DFT results

| Crystal | Space group | Method | Result |
|---|---|---|---|
| HfNiCuIn | F-43m, no. 216 | r²SCAN | ε″ (interband, 0.5 eV) 6.8; ε″ (interband, 0.75 eV) 31; ε″ (interband, 1 eV) 39; ε″ (interband, 1.25 eV) 30; ε″ (interband, 1.5 eV) 24; ε″ (interband, 2 eV) 13 |
| La8Au2Zn | C2/m, no. 12 | r²SCAN | ε″ (interband, 3 eV) 8.3; ε″ (interband, 5 eV) 4.8 |